N2 on Cl-precovered Rh(111) (7.0 Cl/nm²), 1.01 nm² cell; optB88-vdW//rev-vdW-DF2 (remark: the same calculation in rev-vdW-DF2 missed its lab check on clean surfaces; it binds differently on the clean surface); change in E_ads with respect to the pristine surface (positive = less strongly bound) 0.48 eV
AlN, point defect O(i), charge -2, no free-carrier scattering, 1e20 defects/cm³, averaged over directions; PBEsol (partly with r2SCAN force constants) + T-matrix and Boltzmann transport (remark: the same calculation in r2SCAN missed its lab check on dopants that give free carriers; the defect's scattering is probably a little low); lattice thermal conductivity reduction at 300 K 68 %; 300 K thermal resistivity rise due to defects 6.7 m K/kW
the reaction Mo((CH3)3CN)2(N(CH3)2)2(g) + 6 (CH3)3CNH2(g) → Mo(s) + 12 CH3CH2CH3(g) + 5 N2(g); rev-vdW-DF2 (remark: this method missed its lab check, putting depositions too far uphill); ΔE_elec of reaction -1.68 eV; free energy change of the reaction at 200 °C, 1 bar of each gas -9.82 eV; free energy change of the reaction at 300 °C, 1 bar of each gas -11.35 eV; free energy change of the reaction at 400 °C, 1 bar of each gas -12.86 eV
hydroxylated anatase TiO2 (001) facet with 4.7 singly coordinated OH groups per nm², Mo atom (in F5Mo; bonded to 5 F, and to O of the surface) of reacted MoF6 (split into F5MoO (with O from the slab, on Ti) and F (on Ti)), coverage 0.78 per nm²; r2SCAN+rVV10 (remark: the real surface's full reconstruction is left out; other products may be lower); shortest Mo–F bond 1.83 Å; d_max(Mo–F) 2.21 Å; interatomic distance of the Mo-O bond (adsorbate to substrate) 1.65 Å; z coordinate relative to the highest non-hydrogen atom of the slab without adsorbate 1.8 Å
Si adatom on the mixed Al/Ni-terminated NiAl(110) surface, 1.4 Si atoms/nm², most stable site; RPBE on rescaled rev-vdW-DF2 geometries (remark: the same calculation in rev-vdW-DF2 missed its lab check on pure metals); adsorption energy (Si taken from solid Si, negative if exothermic) 0.29 eV
amorphous In-Ga-O with In:Ga = 1:2, In atom (bonded to 5 O; 3.67 Å from the defect) at an O vacancy (charge 0; the missing O was bonded to 2 In and 2 Ga; nearest metals Ga at 1.8 Å, In at 1.8 Å, Ga at 2.2 Å, In at 2.8 Å and Ga at 3.5 Å); LAK on r2SCAN geometries (remark: such values missed their lab check, which had only other elements; a learned potential made the glass; includes a lasting rearrangement of the glass); quadrupole coupling constant C_Q of ¹¹⁵In 349 MHz
Ru(0001)-(2×2) with 0.25 ML of O in hcp sites, intact adsorbed O3, coverage 0.99 per nm²; r2SCAN on r2SCAN+rVV10 geometries (remark: at best metastable, as a reacted form is lower); work function of the adsorbate-covered surface 5.59 eV
missing O atom with N added, near the boundary of amorphous SiO2 on amorphous InGaZnO4, 0.3 Å into the amorphous SiO2 from interface 1; HSE06 (remark: one site in one model; includes a wider rearrangement of the stack; this method missed its lab check); +3/+1 CTL referenced to the VBM of amorphous InGaZnO4 1.67 eV; +1/-1 CTL referenced to the VBM of amorphous InGaZnO4 2.10 eV
V_O near the a-Al2O3/a-InGaZnO4 interface, 0.2 Å into the amorphous InGaZnO4 from interface 1; HISS (remark: one site in one model; one charge is only metastable; the glass itself may hold the carrier; a lower structure may be missing; the same calculation in HSE06 missed its lab check); +2/+1 CTL referenced to the VBM of amorphous InGaZnO4 3.95 eV
MoO2Cl2 + SiF2 → MoO2(SiClF2)Cl (insertion, gas phase); ωB97X-D3(BJ) (remark: a species has a lower, rearranged form); Mo–Cl distance in the product (broken bond) 3.72 Å; Mayer bond order of the broken Mo-Cl bond in the product 0.05; r(Mo–Si) for the bond formed in the product 2.54 Å; Mo–Si Mayer bond order in the product (new bond) 0.90; r(Si–Cl) for the bond formed in the product 2.03 Å; Si–Cl Mayer bond order in the product (new bond) 1.22
gas-phase dissociation AgCl(PMe3)⁻ → AgCl⁻ + PMe3; ωB97M-V//ωB97X-D3(BJ) (remark: not checked against measurements; the ion is at best metastable; a dipole-bound anion wouldn't show in this basis); dissociation energy D_0 0.23 eV
α-GeTe [R3m], S on Te's site, with the pure elements as reservoirs; HSE06 (remark: not checked against measurements); formation energy for EF in the middle of the band gap -0.07 eV; thermodynamically stable charge state at EF = E_VBM + Eg/2 0.00 e; defect formation energy ΔHD,q (q = 0, EF = EV) -0.07 eV